Computed values

Crystal  Case  Theory  Remark  Final-state energy relative to the isolated neutral passivated site and gas-phase H2 [eV]
a Ga dangling bond (backed by two As and one O) near the interface of Al2O3 on Ga-terminated GaAs(001)  0.8 Å into the GaAs from interface 1, the upper cation-terminated (001) face of GaAs against Al2O3, total charge 0, reaction: among the atoms of Ga-H + H′2, a step that breaks Al-H and H-H and forms Ga-H and H-H  r2SCAN+rVV10  one path at one site in one model; not checked against measurements  0.56